Within r²SCAN, Ag6GaO2 (space group P-3m1) (non-spin-polarized) is found to have a calculated density of 9.23 g/cm³, a cohesive energy per atom of 3.47 eV/atom and a density of states at the Fermi level of 0.174 per eV per atom.
Within r²SCAN, CsI3 (space group Pnma) is found to have a calculated density of 4.27 g/cm³ and a cohesive energy per atom of 2.07 eV/atom. In the lab, CsI3 (Pnma) shows a density of 4.47 g/cm³ (orthorhombic, 298 K).
Within r2SCAN+rVV10, TaVO5 (space group Cmcm) is found to have a calculated density of 6.21 g/cm³ and a cohesive energy per atom of 6.63 eV/atom.
Rb7Au3W2O8 (space group P-42m) was studied in r2SCAN+rVV10, where its calculated density equals 4.95 g/cm³, its energy above the convex hull of competing phases equals 208 meV per atom and its cohesive energy per atom equals 4.39 eV/atom.
Within r²SCAN, Mg3Br5F (space group P31m) is found to have a calculated density of 3.43 g/cm³, an energy above the convex hull of competing phases of 64 meV per atom and a cohesive energy per atom of 3.41 eV/atom.
TlOH·H2O (space group Pc) was studied in rev-vdW-DF2, where its calculated density equals 5.64 g/cm³ and its energy above the convex hull of competing phases equals 7 meV per atom.
Within r2SCAN+rVV10, ZrRhGa (space group P-62m) is found to have a calculated density of 8.73 g/cm³, an energy above the convex hull of competing phases of -21 meV per atom, a cohesive energy per atom of 5.85 eV/atom and a density of states at the Fermi level of 0.63 per eV per atom.
Within r2SCAN+rVV10, LiMg3CoO5 (space group R3m) is found to have a calculated density of 4.07 g/cm³ and a cohesive energy per atom of 5.04 eV/atom.
CaZnGeH (space group P4/nmm) was studied in r²SCAN, where its calculated density equals 4.54 g/cm³, its energy above the convex hull of competing phases equals 49 meV per atom, its cohesive energy per atom equals 2.89 eV/atom and its density of states at the Fermi level equals 0.27 per eV per atom.
Within r2SCAN+rVV10, ScIBr (space group P-1) is found to have a calculated density of 4.59 g/cm³ and a cohesive energy per atom of 3.91 eV/atom.
Within r2SCAN+rVV10, K3Ba3AsP2 (space group P-62m) is found to have a calculated density of 3.73 g/cm³, an energy above the convex hull of competing phases of 56 meV per atom and a cohesive energy per atom of 3.05 eV/atom.
CrTe2Cl (space group Cmcm) was studied in r2SCAN+rVV10, where its calculated density equals 5.04 g/cm³, its energy above the convex hull of competing phases equals 21 meV per atom, its cohesive energy per atom equals 3.22 eV/atom and its density of states at the Fermi level equals 0.02 per eV per atom.